Calculated properties

| Compound | Symmetry | Case | Method | Remark | Result |
|---|---|---|---|---|---|
| wurtzite GaN | P63mc | Au on Ga's site, net spin 3 μB at charge +1 and 2 μB at charge 0 | DD-r2SCAN | such barriers missed their lab check, and real ones can be far lower | classical thermal barrier for hole capture from the 1D configuration-coordinate model, starting charge state 0 0.20 eV; hole capture barrier from Marcus theory (initial charge state 0) 0.22 eV |
| monoclinic HfO2 | No. 14 | titanium substituting for hafnium, net magnetization 1 μB (q = -1), 2 μB (q = -2) | DD-r2SCAN | such barriers missed their lab check, and real ones can be far lower | classical activation energy for electron capture at charge -1, from the CC diagram 0.00 eV; Marcus activation energy for electron capture by the defect in charge state -1 0.00 eV |
| β-Si3N4 | - | platinum substituting for silicon, net magnetization 0 μB (q = -2), 1 μB (q = -3) | HSE | the spin is unsure; such barriers missed their lab check, and real ones can be far lower | classical activation energy for electron capture at charge -2, from the CC diagram 0.57 eV; Marcus activation energy for electron capture by the defect in charge state -2 0.19 eV; hole capture barrier from Marcus theory (initial charge state -3) 1.36 eV |
| 3C-SiC | F-43m | Ni on Si's site, net spin 2 μB at charge 0 and 3 μB at charge -1 | HSE | such barriers missed their lab check, and real ones can be far lower | classical activation energy for electron capture at charge 0, from the CC diagram 0.86 eV; Marcus activation energy for electron capture by the defect in charge state 0 0.99 eV; hole capture barrier from Marcus theory (initial charge state -1) 0.41 eV |